At the r2SCAN level, Na2MgS2 in Ibam shows an electron effective mass of 0.31 m_e.

At the r²SCAN+U level, Sr2TaMoO6 in P21/c shows an electrons per atom (filled shells, Ta 5d) of 2.4, a band centre from the valence band top (filled shells, Ta 5d) of -5.35 eV, an electrons per atom (filled shells, Mo 4d) of 4.1, a band centre from the valence band top (filled shells, Mo 4d) of -3.17 eV, an electrons per atom (filled shells, O 2p) of 5.1 and a band centre from the valence band top (filled shells, O 2p) of -3.95 eV.

At the r²SCAN+rVV10 level, C14H20N2O2S in P-1 shows an electrons per atom (filled shells, N 2p) of 3.1, a band centre from the valence band top (filled shells, N 2p) of -4.12 eV, an electrons per atom (filled shells, S 3p) of 1.5 and a band centre from the valence band top (filled shells, S 3p) of -6.88 eV.

At the r2SCAN level, CaCo2P2 in I4/mmm shows a bulk modulus of 100 GPa.

At the r²SCAN+rVV10 level, Rb2NaLiO2 in Ibam shows a hole mass (along c) of 2.4 m_e, a hole mass (along a) of 4.1 m_e and a hole mass (along b) of 23 m_e.

According to r²SCAN+U shifted to the HSE06 gap, Ba4FeRuO8 in Cmmm has a refractive index at long wavelengths of 2.28, an electronic permittivity of 5.19, a refractive index at 589 nm of 2.49, a birefringence at long wavelengths of 0.033, a birefringence at 589 nm of 0.102 and an onset of direct absorption at 1 per μm of 2.22 eV.

According to r2SCAN, LaPtGe in Imm2 has a unscreened plasma energy of free electrons of 2.83 eV, a least unscreened plasma energy over polarisations of 2.34 eV, a lowest plasmon of 13.51 eV, a sunlight absorbed by an opaque piece of 50 %, a daylight through a 10 nm film of 26 % and a width of hyperbolic range of 0.00 eV.

At the r2SCAN level, Na3In(PO4)2 in C2/m shows an elastic constant (C44) of 32.0 GPa, an elastic constant (C55) of 48.5 GPa, an elastic constant (C66) of 38.7 GPa, an elastic constant (C15) of 5.4 GPa, an elastic constant (C25) of 9.8 GPa and an elastic constant (C35) of 6.3 GPa.